tetragonal MnAu3 (space group I4/mmm); DFT-PBEsol (remark: not the ground state); elastic modulus C13: 144.9 GPa; elastic modulus C33: 187.8 GPa; elastic modulus C44: 52.48 GPa; largest atomic spin magnetic moment: 4.134 μB; isotropic Poisson ratio (VRH): 0.397; polycrystalline longitudinal sound velocity: 3.532 km s⁻¹
In2Zn2O5 (space group P-3m1), on the lattice of Sc2Zn2O5; rev-vdW-DF2; elastic modulus C13: 59.41 GPa; elastic modulus C33: 117.4 GPa; elastic modulus C44: 21.71 GPa; isotropic Poisson ratio (VRH): 0.353
tetragonal Fe5Co3 (space group I4/mmm); DFT-PBEsol; elastic modulus C13: 172.1 GPa; elastic modulus C33: 320.6 GPa; elastic modulus C44: 148.0 GPa; largest atomic spin magnetic moment: 2.708 μB; isotropic Poisson ratio (VRH): 0.283; polycrystalline longitudinal sound velocity: 6.591 km s⁻¹
rhombohedral Pb4MgS2Se3 (space group R-3m); DFT-HSE06; elastic modulus C13: 41.39 GPa; elastic modulus C33: 88.46 GPa; elastic modulus C44: 40.38 GPa; isotropic Poisson ratio (VRH): 0.277; polycrystalline longitudinal sound velocity: 3.627 km s⁻¹; transverse wave speed cT in a polycrystalline solid: 2.014 km s⁻¹